[DFT (PBEsol)] BaGaZn (P63/mmc), point defect Ca_Ba, 1 in 8: substitutional energy = 0.03 eV
[HSEsol] Fe5Co3B4 (Cm): density of electronic states g(E) within roughly 0.4 eV on either side of the Fermi level = 0.284 states/eV per atom, spin polarisation in the vicinity of the Fermi level = -21.15 %, maximum spin magnetic moment on a single atom = 3.034 μB
[vdW-DF-C09] Al3B2P5 (R3m), neutral point defect B_i, 30-atom cell (remark: doubtful): total spin magnetic moment of the cell = 0.351 μB, maximum spin magnetic moment on a single atom = 0.075 μB
[N12] Ag4Zn (C2/m), point defect Li_Ag (next to 8 Ag and 4 Zn), 1 in 28: density of electronic states g(E) within roughly 0.4 eV on either side of the Fermi level = 0.267 states/eV per atom
[r2SCAN meta-GGA] GePdS3, point defect Fe_Pd in a sheet, 1 in 4 (remark: doubtful): electron affinity (EA) = 4.90 eV
[HSE06 hybrid DFT] Ti4AuC2Sb (P-6m2) (remark: doubtful: it includes the strain energy of another functional's geometry): heat of formation = -0.76 eV per atom
[DFT (PBEsol)] Ca2PPt, (010) slab, about 9 Å thick (on the ordered crystal's own axes), with Ba for the outermost Ca: E_vac − EF = 2.50 eV
[DFT-LDA] Cl2Sn (C2/m): hole effective mass mh* harmonically averaged over directions = 1.206 m₀